Compound & Space group & Functional & Remark & Result & experimental value \\
\hline
Pt(100)/Rb$_2$Se$_3$(010) stack & - & r²SCAN+rVV10 with HSE06 band edges & this method failed a lab check: a barrier's change between two metals on one substrate & E$_c$ − E$_F$ at the interface 0.278 eV; E$_F$ − E$_v$ at the interface 1.27 eV & - \\
MgSc$_2$S$_4$(100)/Si$_3$Ge(110) [diamond structure (100)] heterointerface, coincidence cell 2 & - & r²SCAN+rVV10 with HSE06 band edges & - & band offset VBM(MgSc$_2$S$_4$) − VBM(Si$_3$Ge) -1.37 eV; band offset CBM(MgSc$_2$S$_4$) − CBM(Si$_3$Ge) 0.409 eV & - \\
Im-3m Na(110) on Ia-3 Dy2O3(110) & - & r²SCAN+rVV10 with HSE06 band edges & this method failed a lab check: a barrier's change between two metals on one substrate; 4f levels left out & E$_c$ − E$_F$ at the interface 1.16 eV; E$_F$ − E$_v$ at the interface 4.33 eV & - \\
film of Ta$_2$Se$_3$(10$\bar{1}$) on TaN(11$\bar{2}$0) (P$\bar{6}$m2), coincidence cell 3 & - & r²SCAN+rVV10 & - & ideal work of separation 1.37 J/m^2; minimum distance across the interface d$_{min}$ 2.63 Å; contact potential difference -0.146 eV & - \\
film of Li(110) on SrAg$_5$(10$\bar{1}$0), coincidence cell 4 & - & r²SCAN+rVV10 & - & ideal work of separation 1.60 J/m^2; minimum distance across the interface d$_{min}$ 2.43 Å; contact potential difference -0.934 eV & - \\
Zr$_6$ZnTl & Pm$\bar{3}$, No. 200 & DFT-r2SCAN & - & E$_{form}$ -0.15 eV atom⁻¹ & - \\
CaMg5As4 & P-3m1 & DFT-r2SCAN & - & volume per atom 22.2 Å³/atom & - \\
I41/a BaAu2O4(100) on 4H SiC(10-10) & - & r²SCAN+rVV10 & - & ideal work of separation 4.43 J/m^2; minimum distance across the interface d$_{min}$ 1.61 Å; dipole potential step across the interface 0.431 eV & - \\
In(101) deposited on B-type pentoxide-structured Ta$_2$O$_5$(110) & - & r²SCAN+rVV10 & this method failed a lab check: a work of adhesion's change between two substrates & ideal work of separation 0.700 J/m^2; W$_{ad}$ (capped at 2γ_metal) 0.702 J/m^2; contact angle θ 68.9 ° & - \\
Cr(111)/CaZn$_2$P$_2$(0001) stack & - & r²SCAN+rVV10 with HSE06 band edges & this method failed a lab check: a barrier's change between two metals on one substrate & E$_c$ − E$_F$ at the interface 0.493 eV; E$_F$ − E$_v$ at the interface 1.00 eV & - \\
P-1 In4Sn3O12(001) on R-3m NaYS2(0001) & - & r²SCAN+rVV10 with HSE06 band edges & - & band offset VBM(In$_4$Sn$_3$O$_{12}$) − VBM(NaYS$_2$) -1.92 eV; band offset CBM(In$_4$Sn$_3$O$_{12}$) − CBM(NaYS$_2$) -2.32 eV & - \\
monolayer GaSe on TaSe2 & - & r²SCAN+rVV10 & - & energy per unit area to separate the interface into unrelaxed slabs 0.249 J/m^2; equilibrium interlayer distance d$_{eq}$ 3.48 Å; work function Φ of the contact 5.61 eV; sheet-induced vacuum level shift -0.233 eV & - \\
film of perovskite CaSnO$_3$(100) on BP(110) & - & r²SCAN+rVV10 & - & ideal work of separation 2.47 J/m^2; minimum distance across the interface d$_{min}$ 1.45 Å; dipole potential step across the interface -1.57 eV & - \\
In0.375Al0.375Ga0.25Sb/In0.8125Ga0.1875P0.8125Sb0.1875 on Al0.375Ga0.625Sb(110) & - & HSE06 + SOC & - & band offset CBM(In$_{0.8125}$Ga$_{0.1875}$P$_{0.8125}$Sb$_{0.1875}$) − CBM(In$_{0.375}$Al$_{0.375}$Ga$_{0.25}$Sb) -0.982 eV; band offset VBM(In$_{0.375}$Al$_{0.375}$Ga$_{0.25}$Sb) − VBM(In$_{0.8125}$Ga$_{0.1875}$P$_{0.8125}$Sb$_{0.1875}$) 0.565 eV; calculated E$_g$(In$_{0.375}$Al$_{0.375}$Ga$_{0.25}$Sb) 0.806 eV; calculated E$_g$(In$_{0.8125}$Ga$_{0.1875}$P$_{0.8125}$Sb$_{0.1875}$) 0.388 eV & - \\
Pnma MoO3(100) on R-3m KLaS2(10-14) & - & r²SCAN+rVV10 & - & ideal work of separation 0.403 J/m^2; minimum distance across the interface d$_{min}$ 2.62 Å; dipole potential step across the interface 1.58 eV & - \\
film of ZnTe(111)A on Bi$_2$GeTe$_4$(0001), coincidence cell 2 & - & r²SCAN+rVV10 & - & ideal work of separation 0.358 J/m^2; minimum distance across the interface d$_{min}$ 2.96 Å; dipole potential step across the interface 0.351 eV & - \\
rhombohedral GeTe(11$\bar{2}$0)/Ta$_3$N$_5$(001) heterointerface & - & r²SCAN+rVV10 with HSE06 band edges & - & band offset VBM(GeTe) − VBM(Ta$_3$N$_5$) 2.18 eV; band offset CBM(GeTe) − CBM(Ta$_3$N$_5$) 0.653 eV & - \\
ZrN deposited on ZnTe(110) & - & DFT-r2SCAN & - & interface energy E$_{int}$ 1.26 J/m^2 & - \\
Ag(001) deposited on N-ended ε-Fe2N-structured Ta$_2$N(11$\bar{2}$1) & - & r²SCAN+rVV10 & - & ideal work of separation 1.58 J/m^2; W$_{ad}$ (capped at 2γ_metal) 1.58 J/m^2; contact angle θ 77.2 °; interlayer distance at the interface 1.78 Å & - \\
F-43m AlSb(110) on Pnma CaTiO3(100) & - & r²SCAN+rVV10 with HSE06 band edges & - & band offset VBM(AlSb) − VBM(CaTiO$_3$) 2.98 eV; band offset CBM(AlSb) − CBM(CaTiO$_3$) 0.605 eV & - \\
Ni(001) deposited on SrO-ended cubic perovskite-structured SrTiO$_3$(001) & - & r²SCAN+rVV10 with HSE06 band edges & - & E$_c$ − E$_F$ at the interface 0.786 eV & - \\
film of Fe(100) on Pd(100) & - & r²SCAN+rVV10 & - & ideal work of separation 5.54 J/m^2; minimum distance across the interface d$_{min}$ 2.59 Å; contact potential difference -1.20 eV & - \\
Pm-3m TbHg(100) on P41212 MgAs4(100) & - & r²SCAN+rVV10 with HSE06 band edges & this method failed a lab check: a barrier's change between two metals on one substrate; 4f levels left out & E$_c$ − E$_F$ at the interface 0.560 eV; E$_F$ − E$_v$ at the interface 0.842 eV & - \\
Ni(001) deposited on ZrO$_2$(001) (baddeleyite type) & - & r²SCAN+rVV10 with HSE06 band edges & - & E$_c$ − E$_F$ at the interface 1.44 eV & Ni on ZrO2: Schottky barrier for electrons = 3.2 eV (ALD film on (100) Si, internal photoemission) \\
In$_{0.9375}$Ga$_{0.0625}$As$_{0.9375}$Sb$_{0.0625}$/In$_{0.75}$Al$_{0.125}$Ga$_{0.125}$As$_{0.8125}$Sb$_{0.1875}$ interface (substrate: InAs(001)) & - & HSE06 + SOC & - & band offset CBM(In$_{0.75}$Al$_{0.125}$Ga$_{0.125}$As$_{0.8125}$Sb$_{0.1875}$) − CBM(In$_{0.9375}$Ga$_{0.0625}$As$_{0.9375}$Sb$_{0.0625}$) 0.226 eV; band offset VBM(In$_{0.9375}$Ga$_{0.0625}$As$_{0.9375}$Sb$_{0.0625}$) − VBM(In$_{0.75}$Al$_{0.125}$Ga$_{0.125}$As$_{0.8125}$Sb$_{0.1875}$) -0.0554 eV; calculated E$_g$(In$_{0.9375}$Ga$_{0.0625}$As$_{0.9375}$Sb$_{0.0625}$) 0.202 eV; calculated E$_g$(In$_{0.75}$Al$_{0.125}$Ga$_{0.125}$As$_{0.8125}$Sb$_{0.1875}$) 0.372 eV & - \\
WTe$_2$(001)/FeAs$_2$(101) stack & - & r²SCAN+rVV10 with HSE06 band edges & this method failed a lab check: a barrier's change between two metals on one substrate & E$_c$ − E$_F$ at the interface 0.574 eV; E$_F$ − E$_v$ at the interface 0.750 eV & - \\
MgCdO$_2$ & R$\bar{3}$m, No. 166 & G0W0 with spin-orbit coupling & - & calculated energy band gap 3.41 eV & - \\
monolayer WSi$_2$N$_4$ stacked on monolayer HgI$_2$ & - & r²SCAN+rVV10 with HSE06 band edges & - & band offset CBM(WSi$_2$N$_4$) − CBM(HgI$_2$) 0.956 eV & - \\
ZrSe$_2$(0001)/hexagonal BN(0001) heterointerface & - & r²SCAN+rVV10 with HSE06 band edges & - & band offset VBM(ZrSe$_2$) − VBM(BN) 0.834 eV; band offset CBM(ZrSe$_2$) − CBM(BN) -3.84 eV & - \\
In(101) deposited on TiO$_2$(001) (anatase type) & - & r²SCAN+rVV10 & - & interlayer distance at the interface 1.63 Å & - \\
Cu(001) on PbF2(111) (fluorite structure) & - & r²SCAN+rVV10 with HSE06 band edges & - & E$_c$ − E$_F$ at the interface 2.12 eV & - \\
film of Cu(111) on Ca$_3$SiO(100) & - & r²SCAN+rVV10 & this method failed a lab check: work of separation & ideal work of separation 1.30 J/m^2 & - \\